Calculated properties

1. OH-terminated α-quartz SiO2(0001) (geminal silanols, 9.7 OH/nm²), etch step (*O)SiF3 + HCl(g) + NH3(g) → *OH + NH3(g) + SiClF3(g) (HCl breaking the last Si-O back bond, with NH3 as the proton's relay; once the site has reacted with 1 HF), 1.44 nm² cell: r2SCAN+rVV10 (remark: this method missed its lab check on barriers; a barrierless path may exist; a higher saddle may lie on the way; the saddle covers only a later part of the step) ETS (relative to separated reactants) 0.09 eV
2. silicon-rich hydrogenated amorphous silicon nitride (SiN:H) with 13% H (modelled as Si52N56H16), reaction Si-Si + H2 → Si-H + H-Si of one molecule with one Si-Si bond, mean over 3 typical bonds: rev-vdW-DF2 on r2SCAN+rVV10 geometries (remark: barely checked against measurements; the glass is a bond-switching model; probably about 0.2 eV too low, to judge by coupled cluster on molecules; at some sites a higher saddle may lie on the way) E(TS) − E(free molecule) − E(empty glass) 2.38 eV, activation energy relative to the molecule's lowest-energy state next to the bond 1.89 eV
3. Si(110), with one H on each top Si atom, etch step (*Si)(*SiH)2Si• + FNO(g) → (*Si)(*SiH)2SiF + NO(g) (the dangling bond taking F from FNO), 1.25 nm² cell: HSE06-D3(BJ)//r2SCAN+rVV10 with a ωB97M-V cluster correction (remark: r2SCAN+rVV10 missed its lab check on barriers; other bonds change too; semilocal DFT tends to lower or remove radicals' barriers) ETS (relative to separated reactants) -0.99 eV
4. amorphous-phase Hf2Si2O5N2, reaction Si-O + NH3 → Si-NH2 + H-O of one molecule with one Si-O bond, at one 1.59 Å bond picked for a low transition state, with the attacked Si bonded to 3 O and 1 N, and the leaving O to 1 Si and 1 Hf at an angle of 132° to the bond: r2SCAN on r2SCAN+rVV10 geometries (remark: barely checked against measurements; a learned potential made the glass; other bonds change too; probably about 0.2 eV too low, to judge by coupled cluster on molecules; the search is unsure in glasses with a metal; the highest of 3 saddles) E(TS) − E(free molecule) − E(empty glass) 0.79 eV
5. hydrogenated amorphous silicon carbide (SiC:H) with 42% H (modelled as Si40C44H60), reaction Si-C + HBr → Si-Br + H-C of one molecule with one Si-C bond, at one 1.89 Å bond picked for a low product, with the attacked Si bonded to 4 C, and the leaving C to 1 H and 3 Si at angles of 84°, 113° and 116° to the bond: r2SCAN+rVV10 (remark: barely checked against measurements; the glass is a bond-switching model; probably about 0.2 eV too low, to judge by coupled cluster on molecules) E(TS) − E(free molecule) − E(empty glass) 1.61 eV, activation energy relative to the molecule's lowest-energy state next to the bond 1.32 eV
6. Si0.5Ge0.5(100)-(2×1), with one Cl on each dimer atom, etch step (*Ge)2SiCl2 + Cl(g) → (*Ge)SiCl3 + *Ge• (Cl• breaking the Si-Ge back bond, from the Si side; once the site has reacted with 1 Cl2), at a site where one Si atom starts bonded to Cl at 2.03, Cl at 2.09, Ge at 2.37, Ge at 2.43 Å, 1.22 nm² cell: HSE06-D3(BJ)//r2SCAN+rVV10 with a ωB97M-V cluster correction (remark: r2SCAN+rVV10 missed its lab check on barriers; a higher saddle may lie on the way; includes the strain of a crowded layer; one random arrangement of the alloy; semilocal DFT tends to lower or remove radicals' barriers; the path was followed in a higher electronic state; the saddle covers only a later part of the step; the saddle may be that of another motion; without the halogen atom's spin-orbit coupling) ETS relative to the separated reactants -0.14 eV
7. amorphous-phase As2Se3, reaction Se-Se + HCl → Se-Cl + H-Se of one molecule with one Se-Se bond, at one 2.33 Å bond picked as typical, with the attacked Se bonded to 1 Se and 1 As, and the leaving Se to 1 Se and 1 As at an angle of 108° to the bond: PBE0-D3(BJ) on r2SCAN+rVV10 geometries (remark: barely checked against measurements; a learned potential made the glass; probably about 0.2 eV too low, to judge by coupled cluster on molecules; the highest of 2 saddles; a higher saddle may lie on the way) E(TS) − E(free molecule) − E(empty glass) 1.10 eV, activation energy relative to the molecule's lowest-energy state next to the bond 1.48 eV
8. amorphous-phase Nb2O5, reaction Nb-O + NH3 → Nb-NH2 + H-O of one molecule with one Nb-O bond, at one 1.86 Å bond picked for a low product, with the attacked Nb bonded to 5 O, and the leaving O to 2 Nb at an angle of 110° to the bond: PBE0-D3(BJ) on r2SCAN+rVV10 geometries (remark: barely checked against measurements; a learned potential made the glass; other bonds change too; probably about 0.2 eV too low, to judge by coupled cluster on molecules; the search is unsure in glasses with a metal; the attacked bond doesn't fully break; counted from a lower form of the glass) E(TS) − E(free molecule) − E(empty glass) 0.20 eV
9. amorphous-phase TeO2, reaction Te-O + NH3 → Te-NH2 + H-O of one molecule with one Te-O bond, at one 2.12 Å bond picked for a low product, with the attacked Te bonded to 4 O, and the leaving O to 2 Te at an angle of 141° to the bond: r2SCAN+rVV10 (remark: barely checked against measurements; a learned potential made the glass; probably about 0.2 eV too low, to judge by coupled cluster on molecules; the highest of 2 saddles) E(TS) − E(free molecule) − E(empty glass) 1.22 eV
10. amorphous-phase Zn2SiO4, reaction Zn-O + H2 → Zn-H + H-O of one molecule with one Zn-O bond, mean over 3 typical bonds: rev-vdW-DF2 on r2SCAN+rVV10 geometries (remark: barely checked against measurements; a learned potential made the glass; probably about 0.2 eV too low, to judge by coupled cluster on molecules; the search is unsure in glasses with a metal; reducing the cations instead may be far more favourable; at some sites a higher saddle may lie on the way) E(TS) − E(free molecule) − E(empty glass) 1.87 eV
11. amorphous-phase GeSe, reaction Ge-Ge + NH3 → Ge-NH2 + H-Ge of one molecule with one Ge-Ge bond, at one 2.5 Å bond picked for a low transition state, with the attacked Ge bonded to 4 Ge, and the leaving Ge to 3 Se and 1 Ge at angles of 92°, 93° and 148° to the bond: PBE0-D3(BJ) on r2SCAN+rVV10 geometries (remark: barely checked against measurements; a learned potential made the glass; probably about 0.2 eV too low, to judge by coupled cluster on molecules; a higher saddle may lie on the way) E(TS) − E(free molecule) − E(empty glass) 1.42 eV, activation energy relative to the molecule's lowest-energy state next to the bond 0.91 eV
12. amorphous-phase Y2Si2O7, reaction Si-O + NH3 → Si-NH2 + H-O of one molecule with one Si-O bond, mean over 3 typical bonds: r2SCAN on r2SCAN+rVV10 geometries (remark: barely checked against measurements; a learned potential made the glass; probably about 0.2 eV too low, to judge by coupled cluster on molecules; the search is unsure in glasses with a metal; at some sites a higher saddle may lie on the way; at some sites it includes a lasting rearrangement of the glass; at some sites the H passes by way of another atom) E(TS) − E(free molecule) − E(empty glass) 2.80 eV
13. a-Si:H (10% H, H12Si108 cell), reaction Si-H + HBr → Si-Br + H2 of one molecule with one Si-H bond, at one 1.5 Å bond picked as typical, with the attacked Si bonded to H at 1.50, Si at 2.38, Si at 2.39 and Si at 2.41 Å, and the leaving H to 1 Si: r2SCAN on r2SCAN+rVV10 geometries (remark: barely checked against measurements; a learned potential made the glass; some cells of the glass have a lower form; probably about 0.2 eV too low, to judge by coupled cluster on molecules) E(TS) − E(free molecule) − E(empty glass) 1.65 eV
14. amorphous LaAlO3, reaction Al-O + NH3 → Al-NH2 + H-O of one molecule with one Al-O bond, mean over 3 typical bonds: r2SCAN on r2SCAN+rVV10 geometries (remark: barely checked against measurements; a learned potential made the glass; probably about 0.2 eV too low, to judge by coupled cluster on molecules; the search is unsure in glasses with a metal; at some sites the attacked bond doesn't fully break; at some sites it includes a lasting rearrangement of the glass) E(TS) − E(free molecule) − E(empty glass) 2.39 eV
15. amorphous-phase Al3O3N, reaction Al-O + H2 → Al-H + H-O of one molecule with one Al-O bond, at one 1.74 Å bond picked for a low transition state, with the attacked Al bonded to 3 O and 1 N, and the leaving O to 3 Al at angles of 117° and 126° to the bond: rev-vdW-DF2 on r2SCAN+rVV10 geometries (remark: barely checked against measurements; a learned potential made the glass; probably about 0.2 eV too low, to judge by coupled cluster on molecules; the search is unsure in glasses with a metal; the attacked bond doesn't fully break) E(TS) − E(free molecule) − E(empty glass) 1.36 eV, activation energy relative to the molecule's lowest-energy state next to the bond 0.70 eV
16. hydrogenated amorphous silicon carbonitride (SiCN:H) with 21% H (modelled as Si46N32C26H28), reaction Si-C + H2 → Si-H + H-C of one molecule with one Si-C bond, at one 1.91 Å bond picked as typical, with the attacked Si bonded to 2 N and 2 C, and the leaving C to 1 H and 3 Si at angles of 97°, 112° and 127° to the bond: r2SCAN+rVV10 (remark: barely checked against measurements; the glass is a bond-switching model; other bonds change too; this glass's gap and easiest reactions may be those of defects; probably about 0.2 eV too low, to judge by coupled cluster on molecules) E(TS) − E(free molecule) − E(empty glass) 2.68 eV, activation energy relative to the molecule's lowest-energy state next to the bond 2.74 eV